Calculations on a neutral Ag vacancy (12-fold site) in Ag6Sn5 [C2/m] (33-atom cell) with r2SCAN+SOC yield a N(E) within ~0.4 eV of EF of 0.348 states/eV per atom. Calculations on 2H-niobium ditelluride with HSE06+D3(BJ) yield a N(E) within ~0.4 eV of EF of 0.657 states/eV per atom. Calculations on cubic ordered BaMg0.25Cd0.75 [Im-3m, No. 229] with LDA yield a N(E) within ~0.4 eV of EF of 0.844 states/eV per atom. With HSE, we obtain for In on the Ge site (In(Ge)) (site 1 of 3) in orthorhombic ordered Ge1.5Si1.5C2 [Imm2, No. 44] (on 1 of 15 sublattice sites) a N(E) within ~0.4 eV of EF of 0.083 states/eV per atom. With GGA-PBEsol, we obtain for W on the Ru site (W(Ru)) in B2 TiRu [Pm-3m, No. 221] (on 1 of 16 sublattice sites) a N(E) within ~0.4 eV of EF of 0.341 states/eV per atom. With HSE12s, we obtain for a neutral Pd antisite on the Hf site (Pd(Hf)) in cubic HfFe4Pd [F-43m, No. 216] (cell size N_atoms = 24) (remark: doubtful: the run may have ended in a false, metastable or unconverged electronic or spin state) a N(E) within ~0.4 eV of EF of 0.522 states/eV per atom, a degree of spin polarisation around EF of -43.07 %, a total magnetic moment per cell of 45.29 μ_B and a largest on-site spin moment of 3.239 μ_B. Calculations on tetragonal Ti6MoWFe4 [I4/mmm, No. 139] with r²SCAN yield a N(E) within ~0.4 eV of EF of 0.612 states/eV per atom and a ΔE_mix vs. P4/mmm Ti3MoFe2 and P4/mmm Ti3WFe2 of 2.507 meV per atom. With GGA-PBEsol, we obtain for trigonal ytterbium oxysulfide (Yb2O2S) [P-3m1, No. 164] a N(E) within ~0.4 eV of EF of 4.331 states/eV per atom. Calculations on a neutral H interstitial defect (H(i)) in rhombohedral Ca2RhPt3 [R-3m, No. 166] (cell size N_atoms = 24) with HSE yield a N(E) within ~0.4 eV of EF of 0.419 states/eV per atom. With HSE, we obtain for Li on the Ag site (Li(Ag)) in triclinic Mg13Ag2 [P-1, No. 2] (on 1 of 6 sublattice sites) (remark: doubtful) a N(E) within ~0.4 eV of EF of 0.304 states/eV per atom. With GGA-PBEsol, we obtain for Ag on the Ti site (Ag(Ti)) in ZrGa2-type TiAl2 (dopant: Ag, 5.56%) a N(E) within ~0.4 eV of EF of 0.488 states/eV per atom. Calculations on Y2FeAl2Ga4 [I4/mmm] with GGA-PBEsol yield a N(E) within ~0.4 eV of EF of 0.474 states/eV per atom, a degree of spin polarisation around EF of -36.57 %, a largest on-site spin moment of 1.417 μ_B, a magnetocrystalline anisotropy energy (MAE, easy axis positive) of -0.006 meV per atom, a magnetocrystalline anisotropy energy per unit volume (positive values favor an easy axis) of -0.053 MJ/m³ and a mL (most magnetic element) of 0.068 μ_B.